Computed values

Ir2SbAsSe2 [P21] was studied in N12, where its static dielectric constant equals 23.